DFT results

[DFT (r2SCAN)] TaCoSi in No. 62: formation energy per atom = -0.68 eV/atom
[rMS-RPBEl] Cu7Ge in No. 225: formation energy per atom = -0.02 eV/atom
[DFT (PBEsol)] Ag3Mn3VSe8 in R-3m: formation energy per atom = -0.31 eV/atom
[hybrid DFT (HSE06)] WRhNi2 in No. 123: formation energy per atom = 0.07 eV/atom
[DFT (r2SCAN)] ZrO2 in No. 60: formation energy per atom = -3.76 eV/atom; vs measured: ZrO2 (phase not stated): formation enthalpy = -1100 kJ/mol (298 K)
[DFT (PBEsol)] CrPt2 in No. 139: formation energy per atom = -0.30 eV/atom
[r2SCAN+rVV10] SnSc4Te7 in No. 164: formation energy per atom = -1.19 eV/atom
[MACE-MPA-0 (machine-learned potential)] TiTa2S2Se4 in No. 156 (remark: doubtful: it includes the strain energy of another functional's geometry): formation energy per atom = -0.92 eV/atom
[DFT (PBEsol)] V5MnCo4 in No. 123: formation energy per atom = -0.13 eV/atom
[PET-OMat-S (machine-learned potential)] FeAu in No. 166: formation energy per atom = 0.24 eV/atom
[hybrid DFT (HSE06)] MgPbMn2Te4 in R3m (remark: not the ground state): formation energy per atom = -0.66 eV/atom
[DFT (r2SCAN)] Pb6Si3C in No. 160: formation energy per atom = 0.66 eV/atom
[PET-MAD-S 1.6 (machine-learned potential)] TaN in No. 186: formation energy per atom = -0.93 eV/atom; vs measured: TaN (phase not stated): formation enthalpy = -58.2 kcal/mol (298 K)
[DFT (r2SCAN)] NaCu2VS4 in No. 111: formation energy per atom = -0.89 eV/atom
[hybrid DFT (HSE06)] Al2B4NAs5 in No. 8 (remark: doubtful: it includes the strain energy of another functional's geometry): formation energy per atom = -0.10 eV/atom
[PET-OMat-S (machine-learned potential)] AlBiTe in No. 62 (remark: doubtful: it relaxed to a cell whose proportions differ from the given one's by over 8%): formation energy per atom = -0.22 eV/atom
[DFT (PBEsol)] Sr2BaPBi in No. 123: formation energy per atom = -0.90 eV/atom
[r2SCAN+rVV10] OsPt4Ni3 in No. 139: formation energy per atom = 0.01 eV/atom
[DFT (PBEsol)] CaP4 in No. 14: formation energy per atom = -0.49 eV/atom
[RPA@r2SCAN] As2Te3 in C2/m (remark: doubtful: a label or description may not fit the structure that was computed): formation energy per atom = 0.03 eV/atom; vs measured: As2Te3 (monoclinic, C2/m): formation enthalpy = -37.7 kJ/mol (298.15 K)
[DFT (r2SCAN)] LaHgGa2Al4 in No. 123: formation energy per atom = -0.26 eV/atom
[DFT (r2SCAN)] TiGeO4 in C2/m: formation energy per atom = -2.56 eV/atom
[DFT-LDA] Ti2PdRh5 in No. 139 (remark: doubtful: it includes the strain energy of another functional's geometry): formation energy per atom = -0.64 eV/atom
[N12] GaAl2BP4 in No. 44 (remark: doubtful: it includes the strain energy of another functional's geometry): formation energy per atom = 0.04 eV/atom